## Au1 Br6 Cs2 In1 in Fm-3m, under an applied pressure of 1.5 GPa
PBE results
volume: 34 Å^3/atom

## Al4 Au1 Cu1 in Cccm, uniaxial strain ε = -1.2% along [100]
MACE-MPA-0 (machine-learned potential) results
volume: 16 Å^3/atom